| Compound | Symmetry | Case | Functional | Remark | Result |
|---|---|---|---|---|---|
| (110) V8Ru surface | I4/mmm, tetragonal | 18.8 Å thin film | r²SCAN | - | DOS near EF (about ±0.2 eV) 1.195 states/eV per atom |
| (110) Ti4RuPd surface | P4/mmm, tetragonal | 4.3 Å thin film | r²SCAN | - | mean nearest-neighbour (NN) spacing 2.569 Å; vertical distance between the film's topmost and bottommost nuclei 2.608 Å; shortest interatomic distance 2.469 Å |
| Cs2TeCl4I2 | I4/m, tetragonal | neutral Te monovacancy, 36 atoms per supercell | HISS | - | calculated widest band gap in the vicinity of the Fermi level 2.586 eV; calculated E_gap (HOMO-LUMO) 2.586 eV |
| K2TlInO4 | P2/m, monoclinic | neutral In antisite on the Tl site, 32 atoms per supercell, pure elements as reference | AM05 | doubtful: it includes the strain energy of another functional's geometry | ΔEf -2.24 eV |
| Heusler Co2MnGa | Fm-3m | Re substituting for Ga, 25% Re | PBEsol | - | DOS near EF (about ±0.4 eV) 0.547 states/eV per atom; spin polarisation in the vicinity of the Fermi level 47.73 %; M_tot per cell 19.94 Bohr magnetons; maximum atom-resolved spin moment 3.128 Bohr magnetons |
| Fe4IrAl5 | P4/mmm | (110) surface, 4.1 Å film | HSE06 | doubtful: it includes the strain energy of another functional's geometry | γ_surf 1.10 J m-2 |
| Ti3Nb3Ir2 | Pmm2, orthorhombic | neutral Ir monovacancy (site 1 of 2), 32 atoms per supercell | HSE12s | - | DOS near EF (about ±0.4 eV) 0.670 states/eV per atom |
| Nb5Cr | Cmmm | (010) surface, 13.4 Å film | r²SCAN+rVV10 | doubtful: it includes the strain energy of another functional's geometry | γ_surf 2.41 J m-2 |
| (11-20) Hf6NO surface | R-3, rhombohedral | 11.0 Å thin film | HISS | - | work function φ 3.34 eV |
| (111) YbIn3 surface | Pm-3m, cubic | 7.9 Å thin film | LDA | 4f levels left out | calculated Eg 0.00 eV |
| (110) MgYPdAu surface | F-43m, cubic | 7.2 Å thin film | PET-OMAD-S (machine-learned potential) | - | γ_surf 1.01 J m-2 |
| Mn3GaVSe8 | R3m, rhombohedral | neutral Se monovacancy (next to 1 Ga, 2 Mn and 1 V), 26 atoms per supercell | PBEsol+DMFT | - | largest screened d-shell local moment in the paramagnetic phase 3.123 Bohr magnetons; instantaneous d-shell moment (maximum over sites) 3.383 Bohr magnetons |
| Sc6PtSe2 | P-62m, hexagonal | - | HSE06 | - | DOS near EF (about ±0.2 eV) 0.802 states/eV per atom |
| Ga3AlP2As2 | Fmm2, orthorhombic | - | r²SCAN | - | lattice parameter a 7.865 Å; b 7.867 Å; unit-cell parameter c 11.13 Å |
| CrCdO6I | P312, trigonal | neutral O monovacancy, 27 atoms per supercell | LDA | not the ground state | M_tot per cell 8.959 Bohr magnetons; maximum atom-resolved spin moment 2.875 Bohr magnetons |
| Ga2AlIn3N6 | P1 | - | MACE-MPA-0+D3(BJ) (machine-learned potential) | - | aggregate compressional wave velocity VP 5.934 km/s; polycrystalline transverse sound velocity 3.175 km/s; elastic Debye temperature θD 447.2 K |
| KCaBrI2 | P21/m | - | HSE06 | - | volume per atom 43.9 Å3/atom |
| (010) Th2Al2C3 surface | Pnnm, orthorhombic | 5.8 Å thin film | HSE06 | - | calculated Eg 0.50 eV |
| Li17CoO18 | C2 | middle pair | AK13 | - | M_tot per cell 4.001 Bohr magnetons; maximum atom-resolved spin moment 1.112 Bohr magnetons |
| TiAlO3 | Pnma, orthorhombic | - | PBEsol+DMFT | - | largest screened d-shell local moment in the paramagnetic phase 0.971 Bohr magnetons; instantaneous d-shell moment (maximum over sites) 1.320 Bohr magnetons |
| (001) Zn2ZrF8 surface | C2/m, monoclinic | 8.5 Å thin film | PBEsol | - | calculated Eg 4.80 eV |
| Pt5Pd2Zn | I4/mmm, tetragonal | Ir replacing Pt (next to 8 Pt and 4 Zn), on 1 of 25 sublattice sites | r²SCAN+SOC | - | DOS near EF (about ±0.4 eV) 0.896 states/eV per atom |
| InAl2GaP3As | Pm, monoclinic | - | PBEsol | - | aggregate compressional wave velocity VP 5.857 km/s; polycrystalline transverse sound velocity 3.252 km/s; elastic Debye temperature θD 384.2 K |
| (001) Fe4Pd4Ni surface | I4/mmm, tetragonal | 3.6 Å thin film | HSE06 | - | maximum atom-resolved spin moment 3.487 Bohr magnetons |